| formula | symmetry | case | method | remark | result |
|---|---|---|---|---|---|
| F diffusion into the Ir(111) surface | - | the most weakly bound atom of an adsorbed layer of 5.2 F atoms/nm² (3 per cell), with the others left on the surface, from its most stable site on the surface to that 2.15 to 4.3 Å deep | rev-vdW-DF2 | not checked against measurements; metastable, as a structure with another adatom moved lies lower; rough, as the saddle is mainly a motion of other atoms; the saddle leads to a state with a displaced host atom; the saddle leads to a state with another adatom moved | zero-point correction to the barrier 0 eV |
| Si(OH)3–OSi(OH)2F + H2O (aqueous Si–O cleavage, SiO2 cluster model) | - | neat H₂O, associative path, 3 added explicit H₂O | r2SCAN-D4/SMD//B3LYP-D4 | this method missed its lab check; the change with temperature is unreliable | log10 of the Eyring rate per bond in s⁻¹ (80 °C, in pure water) 1.8; log10 of the Eyring rate per bond in s⁻¹ (160 °C, in pure water) 1.9 |
| hydrolytic Si–O bond scission of Si(OH)2F-OH by H3O⁺ in aqueous acid | - | associative pathway, 3 additional explicit waters, etchant concentration 1 mol/L | r2SCAN-D4/SMD//B3LYP-D4 | this method missed its lab check; probably too high, as the hydronium must stay beside the bond | Gibbs energy barrier at 25 °C (largest rise from the reactants or any minimum reached first) 59.9 kJ/mol; log10 of the Eyring rate per bond in s⁻¹ (25 °C, 1 mol/L of etchant) 2.3 |
| substitutional Cl on the O site in amorphous In-Ga-O (In:Ga = 1:1) | - | O site originally coordinated by two Ga at 1.98 and 2.04 Å and two In at 2.16 and 2.54 Å | DD-PBE0 | a learned potential made the glass; not checked against measurements; one site in one model | Fermi level, counted upwards from the conduction band minimum, at which the ion takes two electrons and parts into a neutral O vacancy and a distant ion (charge +1) 0.84 eV |
| inward diffusive transport of O at the mixed Co–Si termination of CoSi2(110) | - | 9.9 O/nm² adlayer (8/cell), weakest-bound atom, subsurface ≤ 2.15 Å deep → 2.15–4.3 Å deep, most stable site of each range, rest on the surface | RPBE on rescaled rev-vdW-DF2 geometries | not checked against measurements; metastable, as a structure with a displaced host atom lies lower | overall barrier (without zero-point energy) 2.09 eV |
| α-cristobalite SiO2(101) surface with 4.9 single silanols/nm² | - | etch step (*CH2)2(*O)SiF + H2O(g) → (*CH2)2SiF(OH) + *OH (H2O breaking the Si-O back bond; CH2 in place of two of the site's O neighbours), cell area 1.63 nm² | RPBE//r2SCAN+rVV10 | r2SCAN+rVV10 missed its lab check on barriers | activation barrier (from the adsorbed state) 1.96 eV; transition-state energy (relative to the separated reactants) 1.62 eV; reverse barrier 0.91 eV |
| F interstitial in amorphous In-Zn-O (In:Zn = 1:2) | - | site where it relaxes to a fluoride ion in the -1 charge state, F coordinated to two In (2.21, 2.23 Å) and one Zn (2.33 Å), Fermi level at the CBM, referenced to ½F2 | HISS | a learned potential made the glass; not checked against measurements; one site in one model | formation energy (charge -1) -3.68 eV |
| beta-silicon nitride | No. 176 | missing nitrogen atom adjacent to substitutional oxygen on the nitrogen site, at N sites with 3 Si neighbors (average 1.73 Å) and 3 Si neighbors (average 1.74 Å), spin moment 0 μB in the 0 charge state and 1 μB in the -1 charge state, with the 0 charge state in a metastable structure | HSE06 + one-dimensional multiphonon theory | from an extrapolated curve; such values missed their lab check badly, and real capture can be far faster | direct multiphonon capture cross-section at 300 K (electron capture at charge 0) 6.4e-19 cm²; direct multiphonon capture cross-section at 150 K (electron capture at charge 0) 3.9e-19 cm²; direct multiphonon capture cross-section at 450 K (electron capture at charge 0) 1.2e-18 cm²; direct multiphonon capture coefficient at 300 K (electron capture at charge 0) 8.9e-12 cm³/s; activation energy of the capture cross-section near 300 K (electron capture at charge 0) 0.03 eV |